| Compound | Space group | Functional | Result |
|---|---|---|---|
| C<sub>6</sub>H<sub>4</sub>N<sub>6</sub>O<sub>8</sub>Pb<sub>3</sub> | C2/c | r2SCAN+rVV10 shifted to the HSE06 gap | static refractive index n(0) 1.97; electronic contribution to the dielectric constant 3.89; n(589 nm) 2.02; static electronic birefringence 0.261; birefringence at 589 nm 0.284; Abbe number V<sub>d</sub> 28 |
| Cu3MgMn4O12 | Im-3 | r2SCAN+U | shear modulus 123 GPa; Young's modulus 313 GPa; Poisson's ratio σ 0.27; crystal density 5.67 g cm⁻³; bulk modulus (K) 225 GPa; elastic anisotropy (universal index) 0.15 |
| RbAgAl2Br8 | P-3 | r2SCAN+rVV10 | principal component of the electric field gradient at the aluminum site -0.063 ×10²¹ V/m²; Al quadrupolar asymmetry parameter η<sub>Q</sub> 0.00; absolute value of eQV_zz/h at the aluminum nucleus 0.223 MHz; highest zero-field quadrupole resonance frequency of the Al nuclei 0.067 MHz |
| Al<sub>6</sub>Au<sub>3</sub>Y<sub>2</sub> | P-62m | r²SCAN | partial DOS of Y 4d states at E<sub>F</sub> per eV and Y atom 0.97; partial DOS of Au 5d states at E<sub>F</sub> per eV and Au atom 0.083; partial DOS of Al 3p states at E<sub>F</sub> per eV and Al atom 0.39 |
| Ga<sub>4</sub>PtRh<sub>3</sub>Y<sub>2</sub> | P-4m2 | r²SCAN | density of electronic states at ε<sub>F</sub> 0.45 per eV per atom |
| MoP2O7 | P21 | r2SCAN+U | computed hydrostatic deformation potential of the lowest direct gap (dE/d ln V) -1.42 eV; volume dependence of the magnetic moment, ∂ln m/∂ln V 0.09; bulk modulus (K) 56.0 GPa |
| Hf<sub>15</sub>SrO<sub>31</sub> | P1 | r²SCAN | bulk modulus B 199 GPa |
| SnNiCa | Pnma | r²SCAN | DOS at E<sub>F</sub> with SOC 0.55 per eV per atom |
| V2FeB2 | Immm | r²SCAN | single-crystal elastic constant C11 431 GPa; single-crystal elastic constant C12 146 GPa; single-crystal elastic constant C13 189 GPa; single-crystal elastic constant C22 530 GPa; single-crystal elastic constant C23 93.4 GPa; single-crystal elastic constant C33 520 GPa |
| Al<sub>3</sub>Rh<sub>2</sub>CoZr<sub>2</sub>Hf | Amm2 | r²SCAN | principal component of the electric field gradient at the hafnium site 8.92 ×10²¹ V/m²; Hf quadrupolar asymmetry parameter η<sub>Q</sub> 0.19; absolute value of eQV_zz/h at the hafnium nucleus 727 MHz; highest zero-field quadrupole resonance frequency of the Hf nuclei 155 MHz; principal component of the electric field gradient at the zirconium site 3.15 ×10²¹ V/m²; Zr quadrupolar asymmetry parameter η<sub>Q</sub> 0.19 |
| ZnRu<sub>2</sub>La<sub>6</sub> | C2/m | r²SCAN | computed band gap E<sub>g</sub> 0.00 eV |
| MgGd<sub>2</sub>Na<sub>2</sub>Si<sub>4</sub>O<sub>12</sub>F<sub>2</sub> | P2<sub>1</sub>/c | HSE | computed band gap E<sub>g</sub> 6.91 eV |
| BaLaZnNbO6 | P1 | HSE | computed smallest direct gap 4.88 eV; computed E<sub>g</sub> (with SOC) 4.84 eV |
| HfScLa<sub>2</sub>P<sub>4</sub> | P2/m | r²SCAN | partial DOS of La 5d states at E<sub>F</sub> per eV and La atom 0.30; partial DOS of La 4f states at E<sub>F</sub> per eV and La atom 0.060; partial DOS of Sc 3d states at E<sub>F</sub> per eV and Sc atom 0.25; partial DOS of Hf 5d states at E<sub>F</sub> per eV and Hf atom 0.40; partial DOS of P 3p states at E<sub>F</sub> per eV and P atom 0.075 |
| Zn<sub>5</sub>Zr<sub>4</sub>Sc | P4/mmm | r²SCAN | density of electronic states at ε<sub>F</sub> 0.53 per eV per atom |
| LaIrAs | I41md | r²SCAN | interband ε<sub>2</sub> at 0.5 eV 20; interband ε<sub>2</sub> at 0.75 eV 18; interband ε<sub>2</sub> at 1 eV 22; interband ε<sub>2</sub> at 1.25 eV 22; interband ε<sub>2</sub> at 1.5 eV 18; interband ε<sub>2</sub> at 2 eV 18 |